TASK gives CsInBr3 (R-3) a harmonic mean of the directional hole effective masses of 0.592 m0. r²SCAN predicts that V2MoGe2Si4 (C2, no. 5) (external pressure of 6 GPa) has a 589 nm reflectivity of 50.82 %, a 589 nm refractive index of 4.675, a 193 nm refractive index of 2.458 and an extinction coefficient κ (λ = 193 nm) of 3.836. HSE predicts that Cs2Ag2ZrSe4 (C222, no. 21) (C222 chemical order, 100% hetero-pairs) has a cell volume per atom of 32.9 Å³ per atom. GW (G0W0 from r2SCAN) gives orthorhombic I a computed electronic band gap of 1.67 eV. When it is measured, the band gap is 1.3 eV. HSE predicts that Co4Ga (I4/m) (-3.6% biaxial strain in the (001) plane) has a N(E) within ~0.2 eV of E_F of 0.294 states/eV per atom, a spin polarization near E_F of -25.61 % and a largest atomic spin magnetic moment of 1.794 Bohr magnetons. optPBE-vdW predicts that Fe3Zn (R-3m) has a cell volume per atom of 11.5 Å³ per atom. HSE gives Ba2CoCuN2 (Pmmm) a cell volume per atom of 19.5 Å³ per atom. r²SCAN predicts that WNi5Al4 (P4/mmm, no. 123) has a N(E) within ~0.2 eV of E_F of 0.584 states/eV per atom. r2SCAN+D3(BJ) gives C12H12N2Te2 (P-1, no. 2) (uniaxial [001] strain of +3%) a maximum distance from N to its first-shell neighbors of 1.339 Å and an average strain perpendicular to the loading direction of -0.992 %. HSEsol predicts that CaLaCuAsP (Cm, no. 8) has a computed lowest direct band-gap energy E_dir of 1.400 eV. GGA-PBEsol gives 2H-YCuO2 (P63/mmc) (-4.5% biaxial strain in the (0001) plane) a computed electronic band gap of 2.61 eV. In the lab, unstrained YCuO2 (phase not stated) shows an optical gap of 3.5 eV. DFT-LDA gives Ba2PtNiS6 (Fm-3m) a computed electronic band gap of 0.00 eV. WC predicts that TaMoCo3Cu (R3m, no. 160) has a net magnetic moment μ of 0.63 Bohr magnetons per atom. GGA-PBEsol gives Ag2Co3 (I4/mmm, no. 139) a cell volume per atom of 13.0 Å³ per atom. HSE gives Pb2Mg2SSe3 (P3m1) a ΔE_f of -0.88 eV atom⁻¹. r²SCAN gives Pb6S2SeTe3 (C2/m, no. 12) a median photon energy of the optical transitions of 2.610 eV. GW (G0W0 from PBEsol) predicts that WMoAs2Br2 (P3m1) (-1% biaxial strain in the (0001) plane) has a computed electronic band gap of 0.85 eV. M06-2X predicts that In2Al5P3As4 (R3m, no. 160) (external pressure of 4 GPa) has a computed electronic band gap of 3.58 eV. GGA-PBEsol gives Ti3Ag3Co2 (R-3m, no. 166) (at the lattice parameters of Ti3Ag3Pt2) a net magnetic moment μ of 0.06 Bohr magnetons per atom. PBEsol+DMFT predicts that L12 NbRu3 (+2.4% strain along [110], no Poisson relaxation) has a largest screened d-shell local moment in the paramagnetic phase of 0.176 Bohr magnetons, a largest instantaneous d-shell moment m_inst of 1.706 Bohr magnetons and a mass enhancement factor of 1.227. HLE17 predicts that a two-dimensional crystal of NbSe2Cl2 (+2% in-plane uniaxial strain perpendicular to the shortest lattice vector, other dimensions fixed) has an electron band mass of 1.45 m0. r²SCAN predicts that Ba3PtPd8 (R-3m) has a bulk modulus B of 99 GPa. MACE-MPA-0 (machine-learned potential) predicts that Pt2CoAl3 (P4/mmm, no. 123) has a single-crystal elastic constant C44 of 75.85 GPa, a Poisson's ratio from the Hill-averaged bulk and shear moduli of 0.360, a longitudinal sound velocity v_l (polycrystalline) of 5.170 km s⁻¹, an aggregate shear-wave velocity V_S of 2.415 km s⁻¹ and a Debye temperature derived from elastic moduli of 339.6 K. SG4 predicts that Ba2NiZn3Si2 (P3m1, no. 156) has a cell volume per atom of 21.8 Å³ per atom.